Simulation summary

Q: What does r2SCAN-L give for Ca2Pt2Al (space group Immm)?
A: The density of states within about 0.4 eV of the Fermi energy is 0.425 states/eV per atom.

Task: estimate the PET-MAD-S 1.6 (machine-learned potential) result for Rb2CuAuC4 (space group P4/mmm) (2 + 2 superlattice).
Answer: formation energy from the elements 0.13 eV/atom